First-principles data

1. gaseous BH2I, name: iodoborane: ωB97X-D3(BJ) Hirshfeld charge on the B atom 0.12 e, Hirshfeld charge on each H atom -0.05 e, Hirshfeld charge on the I atom -0.02 e
2. gaseous BMe2(OMe), name: methoxydimethylborane: ωB97X-D3(BJ) Hirshfeld charge on the B atom 0.22 e, Hirshfeld charge on each methyl ligand -0.07 e, Hirshfeld charge on the methoxo ligand -0.08 e
3. gaseous BH(NEt2)⁺, singlet, cation of: (diethylamido)hydridoboron: ωB97X-D3(BJ) Hirshfeld charge on the B atom 0.42 e, Hirshfeld charge on the lone H on the central B 0.05 e, Hirshfeld charge on the diethylamido ligand 0.52 e
4. gaseous B(CF3)3, name: tris(trifluoromethyl)borane: ωB97X-D3(BJ) Hirshfeld charge on the B atom 0.18 e, Hirshfeld charge on each trifluoromethyl ligand -0.06 e
5. gaseous BCl(OH2)⁺, doublet, cation of: aquachloroboron: ωB97X-D3(BJ) Hirshfeld charge on the B atom 0.30 e, Hirshfeld charge on the Cl atom 0.12 e, Hirshfeld charge on the aqua ligand 0.57 e, Hirshfeld spin population on the B atom 0.79, Hirshfeld spin population on the Cl atom 0.11, Hirshfeld spin population on the aqua ligand 0.1
6. gaseous B(CF3)Cl2, name: dichloro(trifluoromethyl)borane: ωB97X-D3(BJ) Hirshfeld charge on the B atom 0.15 e, Hirshfeld charge on the trifluoromethyl ligand -0.12 e, Hirshfeld charge on each Cl atom -0.02 e
7. gaseous BBr3(NCMe), name: (acetonitrile)tribromoboron: ωB97X-D3(BJ) Hirshfeld charge on the B atom 0.06 e, Hirshfeld charge on each Br atom -0.15 e, Hirshfeld charge on the acetonitrile ligand 0.40 e
8. gaseous BCpCl2, name: dichloro(cyclopentadienyl)borane: ωB97X-D3(BJ) Hirshfeld charge on the B atom 0.17 e, Hirshfeld charge on the cyclopentadienyl ligand -0.03 e, Hirshfeld charge on each Cl atom -0.08 e
9. gaseous BHFCl⁻, doublet, anion of: chlorofluoroborane: ωB97X-D3(BJ) (remark: the ion is at best metastable) Hirshfeld charge on the B atom -0.22 e, Hirshfeld charge on the H atom -0.14 e, Hirshfeld charge on the F atom -0.27 e, Hirshfeld charge on the Cl atom -0.36 e, Hirshfeld spin population on the B atom 0.74, Hirshfeld spin population on the H atom 0.07
10. gaseous BCl3(NHMe2)⁺, doublet, in loosely held pieces, cation of: trichloro(dimethylamine)boron: ωB97X-D3(BJ) Hirshfeld charge on the B atom 0.17 e, least positive Hirshfeld charge on one Cl atom -0.04 e, most positive Hirshfeld charge on one Cl atom 0.02 e, Hirshfeld spin population on the B atom 0.00, lowest Hirshfeld spin population on one Cl atom 0.00, highest Hirshfeld spin population on one Cl atom 0.01
11. gaseous BH(CO)⁺, doublet, cation of: carbonylhydridoboron: ωB97X-D3(BJ) Hirshfeld charge on the B atom 0.53 e, Hirshfeld charge on the H atom 0.08 e, Hirshfeld charge on the carbonyl ligand 0.39 e, Hirshfeld spin population on the B atom 0.53, Hirshfeld spin population on the H atom 0.02, Hirshfeld spin population on the carbonyl ligand 0.45
12. gaseous BF2(NH3)⁻, singlet, in loosely held pieces, anion of: amminedifluoroboron: ωB97X-D3(BJ) Hirshfeld charge on the B atom -0.25 e, Hirshfeld charge on each F atom -0.28 e